Computed values

At the r²SCAN level, ZrSn4S5Se5 in P3m1, No. 156 (remark: doubtful: it includes the strain energy of another functional's geometry) shows a formation energy of -0.70 eV/atom.
According to WC, Na6OSI2 in Fm-3m has a calculated band gap of 2.23 eV.
At the MACE-MPA-0 (machine-learned potential) level, CdMn4Nb in F-43m, No. 216 shows a volume of 13.5 Å³/atom.
According to GGA-PBEsol, ZnMgAg2As2 in P-4m2, No. 115 has a density of states within about 0.2 eV of the Fermi level of 0.106 states/eV per atom.
According to HSE06, TaTiN2 in Pmmn, No. 59 has a calculated band gap of 0.00 eV.
At the rVV10 level, IrCo2V3 in C2/m, No. 12 shows a density of states within about 0.2 eV of the Fermi level of 1.148 states/eV per atom.
According to r²SCAN, Cd3BeSe4 in P-43m, No. 215 has a static dielectric constant of 9.8.
According to r²SCAN, AlGa2InO6 in R-3, No. 148 (+0.75% biaxial strain in the (0001) plane) has a lowest optical phonon at the zone centre (negative if imaginary) of 116.6 cm⁻¹, a mean electronic relative permittivity of 3.762, a long-wavelength refractive index (mean over directions) of 1.940 and a birefringence (extraordinary less ordinary index) of -0.163.
According to SevenNet-0 (machine-learned potential), Ga2AlB2P5 in Imm2, No. 44 has a formation energy of -0.31 eV/atom.
According to rMS-RPBEl, HgKRbTe in F-43m, No. 216 has an electron effective mass of 0.41 m_e.
According to GGA-PBEsol, half-Heusler HfRhAs in F-43m has a formation energy of -0.96 eV/atom.
According to HSE06, AlFeBiLaO6 in R3, No. 146 (remark: not the ground state) has a volume of 11.5 Å³/atom.